Calculations on NbCo [P-6m2] with DFT-PBEsol yield a theoretical density of 9.105 g/cm^3, a mean nearest-neighbour distance of 2.634 Å, an a-axis length of 2.762 Å, a unit cell dimension c of 4.192 Å and an average distance from the Nb site to its 6 nearest neighbors of 2.634 Å. Calculations on Sc2InGaS6 [P-3m1] with DFT-PBE yield a theoretical density of 3.393 g/cm^3, a mean nearest-neighbour distance of 2.540 Å, an a-axis length of 4.119 Å, a unit cell dimension c of 15.55 Å and an average distance from the S site to its first coordination shell of 2.595 Å. Calculations on rubidium hexaiodotellurate (Rb2TeI6) [Fm-3m] with DFT (r2SCAN) yield a theoretical density of 4.319 g/cm^3, a mean nearest-neighbour distance of 3.218 Å, an a-axis length of 11.77 Å and an average distance from the Rb site to its 12 nearest neighbors of 4.161 Å. With PBE+D3(BJ), we obtain for cuprous bromide-IV a theoretical density of 5.628 g/cm^3, a mean nearest-neighbour distance of 2.516 Å, an a-axis length of 3.817 Å and a shortest distance between copper and a neighbouring atom of 2.516 Å. Measurements on CuBr (F-43m) find a density of 5.05 g/cm³. Calculations on Sc4GaN5 [R-3m] with DFT-PBE yield a theoretical density of 4.747 g/cm^3, a mean nearest-neighbour distance of 2.230 Å, an a-axis length of 3.175 Å, a unit cell dimension c of 38.41 Å and an average distance from the Ga site to its 6 nearest neighbors of 2.189 Å. Calculations on Pt2S2SeTe [P3m1] with rVV10 yield a theoretical density of 8.384 g/cm^3, a mean nearest-neighbour distance of 2.589 Å, an a-axis length of 3.648 Å, a unit cell dimension c of 22.71 Å and an average distance from the Pt site to its 6 nearest neighbors of 2.597 Å. With DFT-PBEsol, we obtain for CuSnAl4O8 [C2/m] a theoretical density of 4.832 g/cm^3, a mean nearest-neighbour distance of 1.880 Å, an a-axis length of 10.03 Å, a b lattice parameter of 6.026 Å, a unit cell dimension c of 5.627 Å and a lattice parameter β (conventional cell) of 122.3 deg. Calculations on LaYAl2O6 [P-3m1] with DFT-PBE yield a theoretical density of 4.876 g/cm^3, a mean nearest-neighbour distance of 1.959 Å, an a-axis length of 3.608 Å, a unit cell dimension c of 11.41 Å and an average distance from the Y site to its 6 nearest neighbors of 2.297 Å.